Calculated properties

* stannite-type Cu2CdGeTe4, uniaxially strained by +1.6% along [001]: GGA-PBEsol volume 28 Å3/atom
* ZrSeS4 in P2/m: rVV10 m_e* 0.22 m₀
* half-Heusler VCoSn in F-43m: DFT-LDA Poisson's ratio ν_H in the Hill approximation 0.340, longitudinal sound velocity v_l (polycrystalline) 5.633 km s⁻¹, polycrystalline shear wave velocity 2.775 km s⁻¹, Θ_D (elastic) 374.3 K
* ZrGe2O6 in P-31m, [11-20]–[0001] shear strain: +4.5%: GGA-PBEsol lowest zone-center optical phonon frequency (negative if imaginary) 171.7 1/cm, ⟨ε_∞⟩ 4.717, directionally averaged long-wavelength refractive index 2.172
* TiMo2Se6 in P3m1, biaxial ε_∥ = -0.5%, (0001) plane: r²SCAN+D3(BJ) lowest zone-center optical phonon frequency (negative if imaginary) 21.24 1/cm
* AlNbO4 in P2/c: r²SCAN (remark: without LO-TO splitting) ω_max(Γ) 849 1/cm
* FePt2Pd in P4/mmm: r²SCAN (remark: not the ground state) heat of formation -0.3 eV atom⁻¹
* CuBTeSe in Cc: PBEsol+U lowest zone-center optical phonon frequency (negative if imaginary) 68.67 1/cm, ⟨ε_∞⟩ 9.876, directionally averaged long-wavelength refractive index 3.143
* SiSn in P-6m2, -2% biaxial strain in the (0001) plane: WC volume 26 Å3/atom
* W3Te5O in Cm: r²SCAN+rVV10 avg. NN distance at the O site (3 neighbors) 2.051 Å
* AgBiF4 in I41/amd, +2.4% biaxial strain in the (001) plane: r²SCAN+SOC volume 16 Å3/atom
* WVC2 in Pmm2: r²SCAN calculated energy band gap 0.0 eV
* Ga2SiTe in I-42d: PBEsol+D3 elastic constant C13 45.12 GPa, elastic constant C33 92.35 GPa, elastic constant C44 41.23 GPa, Poisson's ratio ν_H in the Hill approximation 0.273, longitudinal sound velocity v_l (polycrystalline) 4.624 km s⁻¹, polycrystalline shear wave velocity 2.583 km s⁻¹
* BeCdSi2P4 in I-4: r²SCAN volume 19 Å3/atom
* NaMoTl2F6 in Fm-3m, biaxial ε_∥ = -1%, (111) plane: GGA-PBEsol largest atomic spin magnetic moment 1.875 μ_B, strain energy 0.459 meV per atom, average in-plane stress (σ_xx + σ_yy)/2 (tensile > 0) -0.507 GPa
* Mo2SiC in Imm2: GGA-PBEsol volume 12 Å3/atom